Calculated properties

r2SCAN+rVV10 run on I4_1/amd Sn(101)/P6_3/mmc Ti(10-11) junction, coincidence cell 4 finished: ideal work of separation = 2.93 J/m2, minimum atom–atom distance between film and substrate = 2.75 Å, contact potential difference V_CPD = 0.304 eV
r2SCAN+rVV10 run on Pm-3m ScPt3(100)/Fm-3m Cu(100) junction, coincidence cell 3 finished: ideal work of separation = 3.64 J/m2, minimum atom–atom distance between film and substrate = 2.42 Å, contact potential difference V_CPD = 0.705 eV